Calculations on the reaction [C4H9S]* + MoCl5 → Cl* + [C4H9S]MoCl4 at a full inhibitor layer of butanethiol (bound by BuSH + OH* → C4H9S* + H2O; 2.7 per nm²), less one molecule per cell, on OH-terminated amorphous TiO2 (4.1 OH nm⁻²) (1.46 nm² slab cell, gas phase at 10 Pa) with transition-state theory on r2SCAN+rVV10 (remark: not checked against measurements; from a constrained structure, not a true saddle; in the adsorbed product the ligand only bridges to the surface; one patch of a glass that a learned potential made; the products lie above the transition state; the separated products may be too high; with estimated vibrations) yield a log10 of net reaction events per site per second at 250 °C, disregarding competing reactions of 4.1, a log10 of net reaction events per site per second at 400 °C, disregarding competing reactions of 4.1 and a log10 of net reaction events per site per second at 550 °C, disregarding competing reactions of 4.0.
Calculations on the reaction O-[C3H9Si]* + InMe3 → O-InMe2* + [C3H9Si]Me (InMe3 = trimethylindium) at a full inhibitor layer of (dimethylamino)trimethylsilane (bound by SiMe3(NMe2) + H* → SiC3H9* + C2H7N; 2.8 per nm²), less one molecule per cell, on OH-terminated amorphous SiO2 (4.1 OH nm⁻²) (1.45 nm² slab cell, gas phase at 10 Pa) with transition-state theory on optB88-vdW//r2SCAN+rVV10 (remark: not checked against measurements; one patch of a glass that a learned potential made; the slab has a lower form; with estimated vibrations) yield a log10 of net reaction events per site per second at 150 °C, disregarding competing reactions of -19.8, a log10 of net reaction events per site per second at 250 °C, disregarding competing reactions of -16.4 and a log10 of net reaction events per site per second at 350 °C, disregarding competing reactions of -14.1.
With transition-state theory on r2SCAN+rVV10, we obtain for the reaction OH* + BuSH → SBu* + H2O (BuSH = butanethiol) on wurtzite CoO(0001) with 5.7 bridging OH per nm² (a model of cobalt's native oxide) (1.40 nm² cell, gas at 10 Pa) (remark: this method missed its lab check on sticking probabilities; includes a rearrangement of the surface) a log10 of net reaction events per site per second at 150 °C, disregarding competing reactions of 4.4, a log10 of net reaction events per site per second at 250 °C, disregarding competing reactions of 4.4, a log10 of net reaction events per site per second at 350 °C, disregarding competing reactions of 4.3 and a log10 of net reaction events per site per second at 450 °C, disregarding competing reactions of 4.3.
Calculations on the reaction O-H* + MoCl5 → O-MoCl4* + HCl at a full inhibitor layer of bis(dimethylamino)dimethylsilane (bound by SiMe2(NMe2)2 + H* → SiC4H12N* + C2H7N; 1.4 per nm²), less one molecule per cell, on Cu2O(100) with 5.6 bridging OH/nm² (model of native copper oxide) (1.43 nm² slab cell, gas phase at 10 Pa) with transition-state theory on rev-vdW-DF2//r2SCAN+rVV10 (remark: not checked against measurements; with estimated vibrations) yield a log10 of net reaction events per site per second at 250 °C, disregarding competing reactions of 4.1, a log10 of net reaction events per site per second at 400 °C, disregarding competing reactions of 4.1 and a log10 of net reaction events per site per second at 550 °C, disregarding competing reactions of 4.0.
Calculations on the reaction EtSH → SEt* + H* (by S-H scission, opening one of the surface's Si-N bonds; EtSH = ethanethiol) on amorphous Si3N4 with 4.3 NH2 and 4.3 NH per 100 Å² of surface (1.16 nm² slab cell, gas phase at 10 Pa) with transition-state theory on optB88-vdW//r2SCAN+rVV10 (remark: r2SCAN+rVV10 missed its lab check on sticking probabilities; its edge-sharing tetrahedra may be unusually reactive; one patch of a glass that a learned potential made; the product can fall back, so it assumes a further step that takes 1 s; the slab has a lower form; with estimated vibrations) yield a log10 of net reaction events per site per second at 150 °C, disregarding competing reactions of -7.7, a log10 of net reaction events per site per second at 250 °C, disregarding competing reactions of -8.9, a log10 of net reaction events per site per second at 350 °C, disregarding competing reactions of -9.7 and a log10 of net reaction events per site per second at 450 °C, disregarding competing reactions of -10.2.
Calculations on the reaction [I]* + Hf(NMe2)4 → NMe2* + [I]Hf(NMe2)3 (Hf(NMe2)4 = tetrakis(dimethylamido)hafnium) at a full inhibitor layer of iodoethane (bound by EtI → C2H5* + I*; 2.7 per nm²), less one molecule per cell, on clean (111) surface of copper (1.48 nm² slab cell, gas phase at 10 Pa) with transition-state theory on optB88-vdW//r2SCAN+rVV10 (remark: not checked against measurements; with estimated vibrations) yield a log10 of net reaction events per site per second at 150 °C, disregarding competing reactions of -6.6, a log10 of net reaction events per site per second at 250 °C, disregarding competing reactions of -6.3 and a log10 of net reaction events per site per second at 350 °C, disregarding competing reactions of -6.1.
Calculations on the reaction MoCp2H2 → MoH(C5H5)2* + H* (MoCp2H2 = bis(cyclopentadienyl)dihydridomolybdenum) at a full inhibitor layer of aniline (bound by aniline → C6H6N* + ½ H2; 2.6 per nm²) on clean (110) surface of molybdenum (1.54 nm² slab cell, gas phase at 10 Pa) with transition-state theory on optB88-vdW//r2SCAN+rVV10 (remark: not checked against measurements; a spectator ligand has slipped on or left its metal; assumes that the H is carried off; from a constrained structure, not a true saddle; the inhibitors move aside, over an unknown barrier; with estimated vibrations) yield a log10 of net reaction events per site per second at 150 °C, disregarding competing reactions of -28.7, a log10 of net reaction events per site per second at 250 °C, disregarding competing reactions of -23.5 and a log10 of net reaction events per site per second at 350 °C, disregarding competing reactions of -19.9.
With transition-state theory on optB88-vdW//r2SCAN+rVV10, we obtain for the reaction Ru(PhEt)(Et-chd) → Ru(PhEt)* + Et-chd (Ru(PhEt)(Et-chd) = (1-ethyl-1,4-cyclohexadiene)(ethylbenzene)ruthenium) on (3 NH2 + 1 NH3) per 4 top Al atoms on AlN(0001) (1.00 nm² slab cell, gas phase at 10 Pa) (remark: r2SCAN+rVV10 missed its lab check on sticking probabilities; a lower path may exist; an upper limit; crowded by its periodic images; from a constrained structure, not a true saddle; the polar slab has an unscreened field; the product isn't quite the equation's; with estimated vibrations) a log10 of net reaction events per site per second at 150 °C, disregarding competing reactions of -16.6, a log10 of net reaction events per site per second at 250 °C, disregarding competing reactions of -14.1, a log10 of net reaction events per site per second at 350 °C, disregarding competing reactions of -12.5 and a log10 of net reaction events per site per second at 450 °C, disregarding competing reactions of -11.2.
With transition-state theory on optB88-vdW//r2SCAN+rVV10, we obtain for the reaction Ru(dmbd)(CO)3 → C9H9O3Ru* + H* (by C-H scission; Ru(dmbd)(CO)3 = tricarbonyl(2,3-dimethylbutadiene)ruthenium) on clean (0001) surface of ruthenium (1.01 nm² slab cell, gas phase at 10 Pa) (remark: r2SCAN+rVV10 missed its lab check on sticking probabilities; other bonds change too; with estimated vibrations) a log10 of net reaction events per site per second at 150 °C, disregarding competing reactions of 4.2, a log10 of net reaction events per site per second at 250 °C, disregarding competing reactions of 4.1, a log10 of net reaction events per site per second at 350 °C, disregarding competing reactions of 4.1 and a log10 of net reaction events per site per second at 450 °C, disregarding competing reactions of 4.1.
Calculations on the reaction [C2H5S]* + HfCl4 → Cl* + [C2H5S]HfCl3 at a full inhibitor layer of ethanethiol (bound by EtSH → C2H5S* + ½ H2; 6.1 per nm²) on clean (110) surface of tungsten (1.48 nm² slab cell, gas phase at 10 Pa) with transition-state theory on r2SCAN+rVV10 (remark: not checked against measurements; from a constrained structure, not a true saddle; the separated products may be too high; the top may be a constrained point on the way into the layer; with estimated vibrations) yield a log10 of net reaction events per site per second at 150 °C, disregarding competing reactions of -18.6, a log10 of net reaction events per site per second at 250 °C, disregarding competing reactions of -15.3 and a log10 of net reaction events per site per second at 350 °C, disregarding competing reactions of -13.0.
Calculations on the reaction O-[C3H9Si]* + Ru(EtCp)2 → O-Ru(EtCp)* + [C3H9Si]EtCp (Ru(EtCp)2 = bis(ethylcyclopentadienyl)ruthenium) at a full inhibitor layer of (dimethylamino)trimethylsilane (bound by SiMe3(NMe2) + H* → SiC3H9* + C2H7N; 3.9 per nm²), less one molecule per cell, on OH-terminated amorphous Ta2O5 (4.7 OH nm⁻²) (1.27 nm² slab cell, gas phase at 10 Pa) with transition-state theory on ωB97M-V//r2SCAN+rVV10 (remark: not checked against measurements; a higher saddle may lie on the way; crowded by its periodic images; from a constrained structure, not a true saddle; one patch of a glass that a learned potential made; the slab has a lower form; with estimated vibrations) yield a log10 of net reaction events per site per second at 150 °C, disregarding competing reactions of -33.4, a log10 of net reaction events per site per second at 250 °C, disregarding competing reactions of -26.4 and a log10 of net reaction events per site per second at 350 °C, disregarding competing reactions of -21.8.
Calculations on the reaction O-H* + Hf(MeCp)2Me2 → O-Hf(MeCp)Me2* + MeCpH (Hf(MeCp)2Me2 = dimethylbis(methylcyclopentadienyl)hafnium) on hydroxylated m-ZrO2(-111), bridging OH coverage 4.5 nm⁻² (1.33 nm² slab cell, gas phase at 10 Pa) with transition-state theory on r2SCAN+rVV10 (remark: this method missed its lab check on sticking probabilities; a lower path may exist; with estimated vibrations) yield a log10 of net reaction events per site per second at 150 °C, disregarding competing reactions of -2.8, a log10 of net reaction events per site per second at 250 °C, disregarding competing reactions of -2.7, a log10 of net reaction events per site per second at 350 °C, disregarding competing reactions of -2.7 and a log10 of net reaction events per site per second at 450 °C, disregarding competing reactions of -2.6.
With transition-state theory on HSE06-D3(BJ)//r2SCAN+rVV10, we obtain for the reaction BuSH → SBu* + H* (by S-H scission, opening one of the surface's Si-Si bonds; BuSH = butanethiol) on Si(100)-(2×1) with one Si–OH and one Si–H per dimer and all Si–OH sites along the same edge of the row (1.18 nm² slab cell, gas phase at 10 Pa) (remark: r2SCAN+rVV10 missed its lab check on sticking probabilities; the product can fall back, so it assumes a further step that takes 1 s; with estimated vibrations) a log10 of net reaction events per site per second at 150 °C, disregarding competing reactions of -13.1, a log10 of net reaction events per site per second at 250 °C, disregarding competing reactions of -11.3, a log10 of net reaction events per site per second at 350 °C, disregarding competing reactions of -11.7 and a log10 of net reaction events per site per second at 450 °C, disregarding competing reactions of -12.1.
Calculations on the reaction O-[C3H9Si]* + MoO2Cl2 → O-MoO2Cl* + [C3H9Si]Cl at a full inhibitor layer of (dimethylamino)trimethylsilane (bound by SiMe3(NMe2) + H* → SiC3H9* + C2H7N; 3.4 per nm²), less one molecule per cell, on OH-terminated amorphous InGaZnO4 (6.9 OH nm⁻²) (1.16 nm² slab cell, gas phase at 10 Pa) with transition-state theory on ωB97M-V//r2SCAN+rVV10 (remark: not checked against measurements; an unconfirmed saddle; one patch of a glass that a learned potential made; other bonds change too; the slab has a lower form; with estimated vibrations) yield a log10 of net reaction events per site per second at 250 °C, disregarding competing reactions of -6.1, a log10 of net reaction events per site per second at 400 °C, disregarding competing reactions of -4.7 and a log10 of net reaction events per site per second at 550 °C, disregarding competing reactions of -3.8.
Calculations on the reaction Ru(EtCp)2 → Ru(EtCp)* + EtCp* (Ru(EtCp)2 = bis(ethylcyclopentadienyl)ruthenium) on bare TiN(100) surface (1.16 nm² slab cell, gas phase at 10 Pa) with transition-state theory on optB88-vdW//r2SCAN+rVV10 (remark: r2SCAN+rVV10 missed its lab check on sticking probabilities; a structure isn't fully relaxed; its electronic state is in doubt; with estimated vibrations) yield a log10 of net reaction events per site per second at 150 °C, disregarding competing reactions of -11.3, a log10 of net reaction events per site per second at 250 °C, disregarding competing reactions of -9.3, a log10 of net reaction events per site per second at 350 °C, disregarding competing reactions of -7.9 and a log10 of net reaction events per site per second at 450 °C, disregarding competing reactions of -6.9.
Calculations on the reaction Ru(tmm)(CO)3 → Ru(tmm)(CO)2* + CO* (Ru(tmm)(CO)3 = tricarbonyl(trimethylenemethane)ruthenium) at a full inhibitor layer of acetic acid (bound by AcOH → C2H3O2* + ½ H2; 6.8 per nm²), less one molecule per cell, on clean (0001) surface of cobalt (1.47 nm² slab cell, gas phase at 10 Pa) with transition-state theory on r2SCAN+rVV10 (remark: not checked against measurements; a spectator ligand has slipped on or left its metal; from a constrained structure, not a true saddle; other bonds change too; the inhibitors move aside, over an unknown barrier; the product can fall back, so it assumes a further step that takes 1 s; the top may be a constrained point on the way into the layer; with estimated vibrations) yield a log10 of net reaction events per site per second at 150 °C, disregarding competing reactions of -24.5, a log10 of net reaction events per site per second at 250 °C, disregarding competing reactions of -22.8 and a log10 of net reaction events per site per second at 350 °C, disregarding competing reactions of -21.6.
With transition-state theory on HSE06-D3(BJ)//r2SCAN+rVV10, we obtain for the reaction O-H* + HfCl4 → O-HfCl3* + HCl at a full inhibitor layer of (dimethylamino)trimethylsilane (bound by SiMe3(NMe2) + H* → SiC3H9* + C2H7N; 2.7 per nm²), less one molecule per cell, on amorphous MoO3 with 4.1 OH/nm² (model of the native oxide on Mo) (1.46 nm² slab cell, gas phase at 10 Pa) (remark: not checked against measurements; a surface atom is drawn up, over an unknown barrier; an unconfirmed saddle; one patch of a glass that a learned potential made; with estimated vibrations) a log10 of net reaction events per site per second at 150 °C, disregarding competing reactions of 3.5, a log10 of net reaction events per site per second at 250 °C, disregarding competing reactions of 3.2 and a log10 of net reaction events per site per second at 350 °C, disregarding competing reactions of 2.9.